DFT results

Task: estimate the HSE06 (partly with r2SCAN force constants) + T-matrix and Boltzmann transport result for Na_Si in 4H-SiC (4H, Si(k) site, q = -3, defect concentration 1×10²⁰ cm⁻³, free-carrier scattering neglected, directionally averaged) (remark: the same calculation in r2SCAN missed its lab check on dopants that give free carriers; the defect's scattering is probably a little low; from a small supercell, whose images affect the defect strongly).
Answer: lattice thermal conductivity at 300 K (with only the defect's force-constant change) 225 W/(m K)